Calculated properties

[HSE06] 3C-SiC [F-43m], Cu on Si's site, 3C polytype, charge -2, spin 1/2, about C1 symmetry, nucleus: Cu with 4 C at 2.01 to 2.04 Å, part of the defect and with the most spin (remark: transition-metal guests' couplings missed their lab check; much of the isotropic part may be the PAW potential's error; the orbital term is left out, and may be large): ⁶³Cu HFC principal component of least magnitude = 21.9 MHz, principal copper-63 hyperfine component of intermediate magnitude = -59.5 MHz, largest-magnitude principal ⁶³Cu HFCC = -416 MHz, core-electron part A_1c of the ⁶³Cu contact hyperfine coupling = -121 MHz
[HSE06] c-BN, substitutional copper impurity at the boron site, charge 0, spin 1, about C2v symmetry, nucleus: Cu with 4 N at 1.79 to 1.82 Å, part of the defect and with the most spin (remark: transition-metal guests' couplings missed their lab check; much of the isotropic part may be the PAW potential's error; the orbital term is left out, and may be large): ⁶³Cu HFC principal component of least magnitude = -97.5 MHz, principal copper-63 hyperfine component of intermediate magnitude = -237 MHz, largest-magnitude principal ⁶³Cu HFCC = -274 MHz, core-electron part A_1c of the ⁶³Cu contact hyperfine coupling = -97.5 MHz